We ran HSEsol on Al₉Y₃N₂ in P-3m1 and found that its cell volume per atom is 18.1 Å3/atom.
When AgAuGa₂Te₈ in P-1 is calculated with MACE-MPA-0 (machine-learned potential), the cell volume per atom is 28.1 Å3/atom.